First-principles data

We ran transition-state theory on optB88-vdW//r2SCAN+rVV10 on the reaction O-H* + Hf(NMe2)4 → O-Hf(NMe2)3* + HNMe2 (Hf(NMe2)4 = tetrakis(dimethylamido)hafnium) at a full inhibitor layer of bis(dimethylamino)dimethylsilane (bound by SiMe2(NMe2)2 + H* → SiC4H12N* + C2H7N; 1.7 per nm²) on amorphous HfO2 with 6.7 OH per 100 Å² of surface (surface cell area 1.19 nm², p = 10 Pa) (remark: not checked against measurements; from a constrained structure, not a true saddle; includes a rearrangement of the surface; one patch of a glass that a learned potential made; the top may be a constrained point on the way into the layer; with estimated vibrations) and found that its log10 of the net rate per site in s⁻¹, ignoring competing reactions (150 °C) is -9.9, its log10 of the net rate per site in s⁻¹, ignoring competing reactions (250 °C) is -9.5 and its log10 of the net rate per site in s⁻¹, ignoring competing reactions (350 °C) is -9.2.
We ran transition-state theory on rev-vdW-DF2//r2SCAN+rVV10 on the reaction HfCp(NMe2)3 → Hf(C5H5)(NMe2)2* + NMe2* (HfCp(NMe2)3 = (cyclopentadienyl)tris(dimethylamido)hafnium) at a full inhibitor layer of butyl(dimethylamino)dimethylsilane (bound by SiMe2(nBu)(NMe2) → SiC8H20N* + ½ H2; 2.0 per nm²) on bare (110) face of tungsten (surface cell area 1.48 nm², p = 10 Pa) (remark: not checked against measurements; from a constrained structure, not a true saddle; the final products' energy is unknown; with estimated vibrations) and found that its log10 of the net rate per site in s⁻¹, ignoring competing reactions (150 °C) is -50.6, its log10 of the net rate per site in s⁻¹, ignoring competing reactions (250 °C) is -42.3 and its log10 of the net rate per site in s⁻¹, ignoring competing reactions (350 °C) is -36.6.